First-principles data

We ran r2SCAN on Ta4Fe5Zn (P4/mmm, no. 123) and found that its nearest neighbours (Fe–Zn) is 2.58 Å and its nearest neighbours (Ta–Fe) is 2.58 Å.
We ran r2SCAN+rVV10 on Rb4La3ScSe8 (R-3m, no. 166) and found that its nearest neighbours (Sc–Se) is 2.81 Å, its nearest neighbours (La–Se) is 2.99 Å and its nearest neighbours (Rb–Se) is 3.40 Å.
We ran r2SCAN on La14YMg (Amm2, no. 38) and found that its nearest neighbours (La–La) is 3.35 Å, its nearest neighbours (La–Mg) is 3.47 Å and its nearest neighbours (La–Y) is 3.56 Å.
We ran r2SCAN on Mn2Co2NiPtGa2 (P-4m2, no. 115) and found that its nearest neighbours (Co–Ga) is 2.50 Å, its nearest neighbours (Mn–Co) is 2.50 Å, its nearest neighbours (Mn–Ni) is 2.50 Å and its nearest neighbours (Pt–Ga) is 2.58 Å.
When MnAu14Ge (Amm2, no. 38) is calculated with r2SCAN, the nearest neighbours (Au–Ge) is 2.83 Å, the nearest neighbours (Mn–Au) is 2.84 Å and the nearest neighbours (Au–Au) is 2.87 Å.
We ran r2SCAN+rVV10 on Gd2AsCl2 (P-3m1, no. 164) and found that its nearest neighbours (Gd–Cl) is 2.83 Å and its nearest neighbours (Gd–As) is 2.84 Å.
When Ca2Y4Sb3N2 (I4/mmm) is calculated with r2SCAN+rVV10, the nearest neighbours (Y–N) is 2.36 Å, the nearest neighbours (Ca–N) is 2.41 Å, the nearest neighbours (Y–Sb) is 3.16 Å and the nearest neighbours (Ca–Sb) is 3.22 Å.
We ran r2SCAN on EuCoN3 (C2/m, no. 12) and found that its nearest neighbours (N–N) is 1.17 Å, its nearest neighbours (Co–N) is 1.68 Å and its nearest neighbours (Eu–N) is 2.43 Å.